When cleavage on the (01-12) plane of LiTaO3 (R3c) (LiNbO3-type structure, cut between atomic planes 1.03 Å apart, with Li outermost on one side and O on the other) is calculated with PBEsol on rescaled r²SCAN geometries (remark: not checked against measurements), the peak traction (in rigid separation, estimated at r2SCAN's peak opening) is 24.1 GPa.